DFT results

Crystal  Case  Method  Remark  Result
amorphous SiO2 with 4.1×10¹⁴ OH/cm²  reaction MoOF4 → MoOF3* + F* (opening one of the surface's Si-O bonds), 1.45 nm² supercell  r2SCAN+rVV10  this method missed its lab check on barriers; one patch of a glass that a learned potential made; the slab has a lower form  activation barrier (from the adsorbed state) 0.81 eV; transition-state energy (relative to the separated reactants) -0.25 eV
Si(100)-(2×1), with one F on each dimer atom  etch step F2(g) → F (on a further Si) + F (on the site's own Si and its neighbour Si), with the surface's Si-Si parted (the first reaction of F2 near the Si-O back bond of (*O)(*Si)(*SiF)SiF; O inserted in one of its back bonds), 1.18 nm² cell  HSE06-D3(BJ)//r2SCAN+rVV10  r2SCAN+rVV10 missed its lab check on barriers; another bond may react more easily  activation barrier (from the adsorbed state) 0.03 eV; transition-state energy (relative to the separated reactants) -0.02 eV; reverse barrier 6.53 eV; overall barrier (largest rise from any state to a later one) 0.03 eV
Cl-covered Si0.5Ge0.5(001)-2×1, coherently strained to Si (−2.0% in-plane strain)  reaction SiCl2(g) + Cl* → SiCl3* (insertion in a surface bond) at a surface Si atom, 2.36 nm² surface cell  RPBE//r2SCAN+rVV10  not checked against measurements; one random arrangement of the alloy  activation barrier (from the adsorbed state) 0.81 eV; transition-state energy (relative to the separated reactants) 0.96 eV; reverse barrier 1.22 eV; overall barrier (largest rise from any state to a later one) 0.96 eV